Q: What does DFT-r2SCAN give for Y2MnCo3 [P63/mmc]?
A: The enthalpy of formation is -0.07 eV atom⁻¹.

Task: estimate the r2SCAN+U result for Fe4SiO5(PO4)F [Cc].
Answer: enthalpy of formation -2.20 eV atom⁻¹

Q: What does DFT-r2SCAN give for cubic Rh6TiMgB [F-43m, no. 216] (spin-paired calculation)?
A: The enthalpy of formation is -0.56 eV atom⁻¹.

Task: estimate the DFT-r2SCAN result for Lu3O4I [Cmcm].
Answer: enthalpy of formation -3.36 eV atom⁻¹

Task: estimate the DFT-PBE result for triclinic Ga2BaSiS6 [P1, no. 1].
Answer: enthalpy of formation -1.04 eV atom⁻¹

Q: What does DFT-r2SCAN give for tetragonal Al4Mo2Dy [I4/mmm, no. 139]?
A: The enthalpy of formation is -0.43 eV atom⁻¹.

Task: estimate the DFT-r2SCAN result for Sr2HfReO6 [P-62c].
Answer: enthalpy of formation -2.97 eV atom⁻¹

Q: What does r2SCAN+U give for orthorhombic MnBe2O3 [Aea2, no. 41]?
A: The enthalpy of formation is -2.60 eV atom⁻¹.

Task: estimate the DFT-r2SCAN result for rhombohedral TiRbSe2 [R-3m, no. 166].
Answer: enthalpy of formation -1.38 eV atom⁻¹

Task: estimate the DFT-r2SCAN result for tetragonal PdLaGe [I41md, no. 109].
Answer: enthalpy of formation -1.01 eV atom⁻¹

Q: What does DFT-r2SCAN give for cubic Co2Re [Fd-3m, no. 227]?
A: The enthalpy of formation is 0.07 eV atom⁻¹.

Task: estimate the DFT-r2SCAN result for cubic VTbBa2O6 [Fm-3m, no. 225].
Answer: enthalpy of formation -3.21 eV atom⁻¹